Calculated properties

1. Sc4AsSb3 (No. 65): r2SCAN meta-GGA unit-cell edge length a 8.198 Å, unit cell dimension b 11.57 Å, lattice constant c 4.077 Å